We ran r²SCAN on Ge incorporated on the Si sublattice paired with Ge incorporated on the Si sublattice in β-Si3N4 and found that its metastable transition level above valence band (0/-1) is 4.83 eV and its metastable transition level above valence band (-1/-2) is 3.07 eV.
We ran r2SCAN+rVV10 with HSE06 band edges on antisite As on the Se sublattice in As1 Hg1 In1 Se1 (space group R3m, no. 160) and found that its transition level above valence band (0/-1) is 0.02 eV and its transition level below conduction band (0/-1) is 0.18 eV.
We ran r2SCAN with HSE06 band edges on antisite Ta on the Y sublattice in double perovskite Sr2YTaO6 (growth conditions giving the lowest defect formation energy) (remark: further charges may be stable) and found that its formation energy with Fermi level at valence band top (charge +2) is -8.12 eV and its formation energy with Fermi level at valence band top (charge +1) is -3.62 eV.
When H in an interstitial position in beta-Mg2Si (growth conditions giving the lowest defect formation energy) is calculated with r2SCAN with HSE06 band edges (remark: further charges may be stable), the formation energy with Fermi level at valence band top (charge +1) is 1.15 eV and the formation energy with Fermi level at valence band top (charge -1) is 2.19 eV.
We ran HSE on the (2 1 0) face of Ba6 S8 Zr1 (space group Fm-3m, no. 225) (top layer S, then 2 Ba (out of Ba4S2) and S, from the bulk band edges) and found that its ionization energy is 4.8 eV.
We ran r²SCAN on a neutral Mn vacancy in MnPd12Ag3 (space group P4/mmm) (Mn-rich) and found that its defect formation energy is 2.8 eV.
We ran r²SCAN on the (0 0 1) face of Al6 O1 Si8 Sr13 (space group C2/m, no. 12) (top layer half a plane of SrO, then Si) and found that its outer atoms move out from slab middle (O) is -0.37 Å and its outer atoms move out from slab middle (Sr) is 0.11 Å.
When the (0 0 1) face of Ag2 Ni1 O4 Rh1 (space group P2/m, no. 10) (top layer 2 Ag, then 2 O) is calculated with r²SCAN, the work function is 5.0 eV.
We ran r²SCAN on the (1 0 0) face of tetragonal PbTiO3 (space group P4mm, no. 99) (top layer PbO, then TiO2, from the bulk band edges) and found that its electron affinity is 2.5 eV.
When a configurationally random alloy of BP1−xAsx (x = 0.754) (space group F-43m, no. 216) is calculated with r²SCAN, the mixing energy is 8.4 meV/atom, the interaction parameter is 0.091 eV per shared site, the density is 4.73 g/cm³ and the volume above Vegard's law is -0.1 %.
When the (10-10) face of Au4 Ca1 Sr1 (space group P6/mmm, no. 191) (top layer 2 Au, then SrCa) is calculated with r²SCAN, the tensile surface stress averaged over directions is 1.1 N/m.
When In vacancy in Ba2BiInS5 (space group Cmc21) (in the growth that favours it most) is calculated with r2SCAN+rVV10 with HSE06 band edges (remark: further charges may be stable), the formation energy with Fermi level at valence band top (charge +3) is -0.23 eV, the formation energy with Fermi level at valence band top (charge +1) is 0.61 eV, the formation energy with Fermi level at valence band top (charge 0) is 1.96 eV, the formation energy with Fermi level at valence band top (charge -1) is 2.43 eV and the formation energy with Fermi level at valence band top (charge -3) is 4.94 eV.
We ran HSE on BS (space group R3m) and found that its theoretical layer band gap is 3.86 eV.
When the (0 0 1) face of Bi1 Cu1 Mg1 S3 (space group P2_1/m, no. 11) (top layer S, then S and Mg, from the bulk band edges) is calculated with r²SCAN, the ionization energy is 5.2 eV.
We ran r²SCAN on the (1 1 0) face of C1 N2 Zn1 (space group I-42d, no. 122) (top layer N, then C) and found that its surface energy is 0.4 J/m2.
When Ho incorporated on the Ca sublattice in okayamalite (Ca2SiB2O7) is calculated with r2SCAN with HSE06 band edges (remark: further charges may be stable; 4f levels left out), the transition level above valence band (+1/-1) is 6.26 eV and the transition level below conduction band (+1/-1) is 1.46 eV.
We ran HSE on a Zn vacancy in Ba1 H2 O10 V2 Zn3 (space group R-3m, no. 166) (remark: By its imaginary polar vibration the perfect crystal would distort at 0 K, and these numbers are for the undistorted form) and found that its transition level above valence band (+2/+1) is 0.40 eV and its transition level below conduction band (+2/+1) is 4.26 eV.
We ran HSE on N incorporated on the Te sublattice in Ca2 Sr1 Te3 (space group Immm, no. 71) (crystallographic position 4j, x/a = 0.5, y/b = 0, z/c = 0.17) and found that its transition level above valence band (0/-1) is 0.54 eV and its transition level below conduction band (0/-1) is 1.79 eV.
We ran r²SCAN on the (0 1 0) face of As3 La1 Si1 (space group Pna2_1, no. 33) (top layer As, then Si2As) and found that its tensile surface stress averaged over directions is 0.6 N/m.
When O on F's site in Rb2ThF6 (space group P-62m) (site 3f at 0.22 0 0) is calculated with r2SCAN with HSE06 band edges, the transition level above valence band (+2/+1) is 0.80 eV, the transition level below conduction band (+2/+1) is 7.93 eV, the transition level above valence band (+1/0) is 1.91 eV, the transition level below conduction band (+1/0) is 6.81 eV, the transition level above valence band (0/-1) is 3.90 eV and the transition level below conduction band (0/-1) is 4.82 eV.
When Pb2CeCl8 (space group C2/m) is calculated with r2SCAN+rVV10, the energy of formation is -1.8 eV/atom.
When the (0 0 1) face of Ag1 Ba1 Sn3 (space group I4mm, no. 107) (top layer half a plane of Ba, then Sn and, on the other side, top layer half a plane of Ba, then Ag) is calculated with r²SCAN, the mean surface energy is 0.69 J/m² and the mean tensile surface stress averaged over directions is -0.2 N/m.
We ran HSE on the (1 1 -1) face of wolframite InTaO4 (space group P2/c, no. 13) (top layer O, then O and O, from the bulk band edges) and found that its ionization energy is 8.5 eV.
When the (1 0 0) face of simple cubic Po (top layer Po, then Po) is calculated with r2SCAN+rVV10, the work function is 4.5 eV.